{"compound": "aqueous cleavage of the Si-O bond of Si(OSi(OH)3)2(OH)-OSi(OH)3 (a cluster model of SiO2) by water (helped by H3PO4)", "system": "3 further explicit waters, etchant at 1 mol/L, an alternative to the lowest path found, associative path", "method": "PBE0-D3(BJ)/SMD//B3LYP-D4", "remark": "this method missed its lab check", "Gibbs free energy of activation ΔG‡ at 25 °C for the greatest climb from the reactants or any previously reached minimum [kJ/mol]": 84.7}
{"compound": "antipolar Pbca phase of Hf0.5Zr0.5O2 with Ga substituted on 12.5% of the cation sites and 3.12% of the O sites vacant for charge compensation", "system": "clamped to the polar phase's (111) plane at +2% biaxial strain, in its own lowest orientation, one quasi-random Hf14Zr14Ga4O62 cell", "method": "DFT (LDA)", "remark": "not checked against measurements; the polar phase is strongly distorted", "ΔE relative to the polar Pca2_1 film [meV per formula unit]": 35.8}
{"compound": "the aqueous cleavage of the Si-O bond of Si(CH3)(OH)2-OSiH3 (a cluster model of a low-k organosilicate) by F⁻", "system": "2 further explicit waters, etchant at 1 mol/L, associative path", "method": "PBE0-D3(BJ)/SMD//B3LYP-D4", "remark": "this method missed its lab check", "Gibbs free energy of activation ΔG‡ at 25 °C for the greatest climb from the reactants or any previously reached minimum [kJ/mol]": 52.1, "base-10 logarithm of the per-bond Eyring rate in s⁻¹ at 25 °C and an etchant concentration of 1 mol L⁻¹": 3.7}
{"compound": "gas-phase reaction Si(OCH3)3(CH2CH2CH3) + Si(OH)(OSiH3)3 → Si(OH)(OCH3)2(CH2CH2CH3) + Si(OCH3)(OSiH3)3", "system": "second reactant: a molecular model of a lone silanol; surface modeled: silica", "method": "ωB97M-V//ωB97X-D3(BJ)", "Eckart tunneling correction factor for the highest transition state at 100 °C": 1, "Eckart tunneling correction factor for the highest transition state at 200 °C": 1, "Eckart tunneling correction factor for the highest transition state at 300 °C": 1, "Eckart tunneling correction factor for the highest transition state at 400 °C": 1}
{"compound": "hydroxylated bixbyite In2O3(111) with 3.4×10¹⁴ cm⁻² bridging OH groups", "system": "reaction O-H* + AlCl3 → O-AlCl2* + HCl (first ligand exchange), 1.78 nm² cell", "method": "r2SCAN+rVV10", "d_Al-O (new bond, final state) [Å]": 1.71}
{"compound": "HfHCpCl adsorbed on Hf/N-terminated HfN(100)", "method": "rev-vdW-DF2", "shortest Hf–N bond length between adsorbate and surface [Å]": 2.21, "shortest adsorbate-surface Hf-Hf bond length [Å]": 3.15, "shortest C–Hf bond length between adsorbate and surface [Å]": 2.81, "shortest Cl–Hf bond length between adsorbate and surface [Å]": 2.63, "shortest H–Hf bond length between adsorbate and surface [Å]": 2.01, "r_max(Hf–C), adsorbate-internal bonds [Å]": 2.52}
{"compound": "MoF5 on Zn-precovered Mo(110) (14.3 Zn/nm²)", "system": "1.12 nm² cell", "method": "rev-vdW-DF2", "remark": "this method missed its lab check on clean surfaces", "chemisorption or physisorption energy (negative if bound) [eV]": -1.21}
{"compound": "amorphous In-Ga-Zn oxide (In:Ga:Zn = 3:1:1)", "system": "O atom (bonded to 2 In, 1 Ga and 1 Zn; 3.71 Å from the defect) at interstitial H (charge -1; as a hydroxyl; nearest metals Zn at 2.4 Å, Zn at 2.7 Å, In at 2.7 Å, In at 2.9 Å and In at 2.9 Å)", "method": "DFT-r2SCAN", "remark": "such values missed their lab check; a learned potential made the glass; metals trap two of the electrons, and in HSE06 such forms are almost never as stable as charge +1; includes a lasting rearrangement of the glass", "C_Q(¹⁷O) [MHz]": 2.56, "asymmetry η_Q of the quadrupole coupling tensor": 0.15}
{"compound": "oxidative addition Ir(CH2CHCH2)(CO)3(g) + CH3OH(g) → IrH(CH2CHCH2)(CH3O)(CO)3(g)", "method": "PW6B95-D3(BJ)//ωB97X-D3(BJ)", "remark": "the same calculation in ωB97M-V missed its lab check on transition metals' reaction enthalpies", "H(products) − H(reactants) at 298 K [kJ/mol]": 69.6}
{"compound": "otherwise H-covered Ge(001)-2×1", "system": "reaction SnCl2(g) → SnCl2* (addition to dangling bonds; the Sn atom bridges the two sites) at the two atoms of one dimer (bare Ge and bare Ge), 2.56 nm² cell", "method": "transition-state theory on rev-vdW-DF2//r2SCAN+rVV10", "remark": "r2SCAN+rVV10 missed its lab check on barriers; a barrierless path may exist; a lower path may exist", "log k (base 10, s⁻¹) referenced to the adsorbed state, T = 300 °C": 5.9, "log k (base 10, s⁻¹) referenced to the adsorbed state, T = 400 °C": 7.0, "log k (base 10, s⁻¹) referenced to the adsorbed state, T = 500 °C": 7.7}
{"compound": "amorphous Si36O75H6 cell representing SiO2 with one OH per six silicon atoms", "system": "reaction Si-O + HBr → Si-Br + H-O of one molecule with one Si-O bond, at one 1.63 Å bond picked for a low transition state, with the attacked Si bonded to 4 O, and the leaving O to 2 Si at an angle of 136° to the bond", "method": "PBE0-D3(BJ) on r2SCAN+rVV10 geometries", "remark": "the same calculation in r2SCAN+rVV10 missed its lab check on reaction energies; the glass is a bond-switching model", "ΔE_rxn (vs. free molecule + empty glass, negative = favourable) [eV]": 0.09}
{"compound": "monoclinic HfO2", "space_group": "P21/c", "system": "Y on Hf's site next to interstitial Li, charge 0, atom: Y with 7 O at 2.16 to 2.38 Å, part of the defect", "method": "r2SCAN ΔSCF", "remark": "such values missed their lab check, which had only other elements", "ΔE_B(Y 3d) relative to Y_Hf (q = -1) [eV]": 0.32, "initial-state component of the Y 3d XPS chemical shift, referenced to yttrium substituting for hafnium in the -1 charge state [eV]": 0.32, "Y 3d XPS shift due to final-state effects (referenced to yttrium substituting for hafnium in the -1 charge state) [eV]": 0.00}
{"compound": "CHCCHO on Rh(100)", "method": "detailed balance with unit sticking on r2SCAN+rVV10//rev-vdW-DF2", "remark": "the same calculation in rev-vdW-DF2 missed its lab check on binding energies", "log10(k_des/s⁻¹) at 200 °C": -29.0, "log10(k_des/s⁻¹) at 300 °C": -20.6, "log10(k_des/s⁻¹) at 400 °C": -14.7}
{"compound": "reaction Ru(EtCp)(dmpd)* + O* → Ru(EtCp)* + CH3C(CH2)CHC(CH3)CH2O* on Ru(0001) precovered with 5.0 O per nm²", "system": "1.59 nm² cell, dmpd: 2,4-dimethylpentadienyl", "method": "RPBE//rev-vdW-DF2", "remark": "the path may rise further; only an estimate, as no saddle converged", "activation energy E_a (reference: reactants adsorbed separately) [eV]": 2.40}
{"compound": "zinc-blende SiGe", "space_group": "F-43m, no. 216", "system": "O–vacancy complex (O_i–v_Ge), an ordered alloy, net spin 1 μB at charge -1 and 0 μB at charge -2", "method": "DFT-HSE06", "remark": "the same atoms are lower as another defect; such barriers missed their lab check, and real ones can be far lower", "classical e⁻ capture barrier (CCD curve crossing, q_initial = -1) [eV]": 0.02, "non-radiative electron-capture barrier by Marcus theory, starting from charge state -1 [eV]": 0.02, "E_b (Marcus), hole capture, q = -2 [eV]": 0.74}
{"compound": "silicon", "space_group": "Fd-3m, no. 227", "system": "cleavage along a (111) plane doped with Ge at Si sites, 7.8 Ge per nm² or 1 per primitive cell of the plane, neutral cell, cut between atomic planes 2.36 Å apart, with Ge on the relaxed surface after cleaving", "method": "DFT-r2SCAN", "QTAIM atomic charge q(Ge) [e]": -0.37, "nearest Ge–Si separation [Å]": 2.347, "vertical position of Ge with respect to the outermost host atom (positive outward) [Å]": 0.76, "Ge magnetic moment [μ_B]": 0.31}
{"compound": "Mg-doped InAlP2 (P-4m2, 1.4×10²¹ cm⁻³, 12.5% of In sites substituted)", "system": "ordered alloy, periodic array of neutral dopants, at the undoped r2SCAN lattice, no spin-orbit coupling", "method": "TASK on r2SCAN geometries", "remark": "the same calculation in HSE06 missed its lab check; the band edge that is followed isn't the host's outermost in this method", "theoretical shift in band-gap energy when the undoped host is given as many holes, balanced by a uniform negative background charge [eV]": 0.064}
{"compound": "amorphous In-Zn oxide (In:Zn = 1:2)", "system": "Zn atom (bonded to 4 O; 2.94 Å from the defect) at an O vacancy holding two H (charge +2; as one H on metal and a hydroxyl; the missing O was bonded to 2 In and 2 Zn; nearest metals Zn at 1.9 Å, In at 2.4 Å, Zn at 2.7 Å, In at 2.7 Å and Zn at 3.1 Å)", "method": "DFT-r2SCAN", "remark": "such values missed their lab check; a learned potential made the glass; the sign means little, as η is near 1", "⁶⁷Zn quadrupole coupling constant (C_Q) [MHz]": -16.2, "asymmetry η_Q of the quadrupole coupling tensor": 0.96}
{"compound": "V_O–NH complex near the HfO2/Si(001) interface", "system": "0.3 Å into the amorphous HfO2 from interface 1, the upper (001) face of Si against HfO2", "method": "DFT-HSE06", "remark": "one site in one model; the defect moves or rebonds away from this site; a nearby site is lower; the passivant doesn't stay bonded at the defect; includes a wider rearrangement of the stack; its depth differs with its charge; not checked against measurements", "reaction energy for passivation exchanging atoms with gas-phase N2 and H2, Fermi level at mid-gap of Si, exothermic negative [eV]": -3.08, "passivation energy ΔE_pass with NH3 as precursor and H2 as by-product (negative = exothermic), E_F at midgap of Si [eV]": -1.97}
{"compound": "gaseous diethyl ether (Et2O)", "system": "C atom (bonded to 3 H and C; one of 2 alike), isolated molecule", "method": "all-electron r2SCAN ΔSCF on r2SCAN+rVV10 geometries", "C 1s binding energy shift relative to C bonded to 4 H in gas-phase CH4 [eV]": -0.22}
{"compound": "one Si atom on free-standing graphene with a divacancy rebuilt as three pentagons and three heptagons", "method": "rev-vdW-DF2 on r2SCAN+rVV10 geometries", "remark": "barely checked against measurements", "binding energy E_b at the lowest-energy site (with respect to the isolated atom, positive for binding) [eV]": 3.14, "ΔE vs a pristine-sheet adatom (deepest site) [eV]": -2.46}
{"compound": "vanadium trialuminide", "space_group": "I4/mmm, no. 139", "system": "disorder due to antisite defects, D022 structure, long-range order parameter 0.00, where 1 is ordered and 0 random, begun with parallel moments", "method": "DFT-PBEsol", "remark": "a cell changed shape, which a film might not allow", "approximate relative contribution of aluminum to the PDOS at E_F [%]": 14, "approximate relative contribution of vanadium to the PDOS at E_F [%]": 86}
{"compound": "the aqueous reaction SiH(CH3)2(OSiH3) + H2O → SiH(OH)(CH3)2 + SiH3(OH)", "system": "undissociated molecules at 1 mol/L in pure water, no explicit solvent", "method": "ωB97M-V/SMD//B3LYP-D4", "remark": "checked against only a few measurements", "ΔG_rxn at 25 °C [kJ/mol]": 6.6, "electronic reaction energy ΔE [kJ/mol]": 19.6}
{"compound": "β-Si3N4(0001) with 6.0 NH2 and 6.0 NH per nm²", "system": "band of the rock of NH2 bonded to Si (the lower in wavenumber of 2 such; 2 modes per cell) at the reacting site after the step N-H* + MoF6 → N-MoF5* + HF, 1.5 nm² cell", "method": "r2SCAN+rVV10", "remark": "such values missed their lab check in r2SCAN+rVV10; other bonds also changed, which the equation doesn't show; the product may have lower forms", "lowest harmonic frequency in the band [cm^-1]": 806, "highest harmonic frequency in the band [cm^-1]": 839}